Simulation summary

the product complex of the gas-phase ligand exchange TaI5 + Zn(C2H5)2 → Ta(C2H5)I4 + Zn(C2H5)I, singlet by ωB97X-D3(BJ) -> distance between the Ta and I atoms whose bond is broken in the reaction 2.83 Å, Mayer bond order of the Ta–I bond broken in the reaction 0.77, distance between the Zn and C atoms whose bond is broken in the reaction 4.48 Å, Mayer bond order of the Zn–C bond broken in the reaction 0.00, tantalum–carbon distance for the bond that the reaction forms 2.12 Å, MBO of the Ta–C bond that forms in the reaction 1.16
gas-phase conversion of TaI5 to Ta(SiH3)I4 via silylation by Si2H6 with release of SiH3I by ωB97X-D3(BJ) -> length of the first reactant's tantalum–iodine bond undergoing reaction 2.61 Å, Mayer bond order (MBO) of the reactive Ta–I bond in the first reactant 1.26, Hirshfeld charge of Ta in the first reactant 0.34 e, silicon-silicon internuclear separation in the reacting bond of the second reactant 2.33 Å, Mayer bond order of the reacting Si–Si bond in the second reactant 0.95, q_Hirshfeld(Si) at the reaction site in reactant 2 0.2 e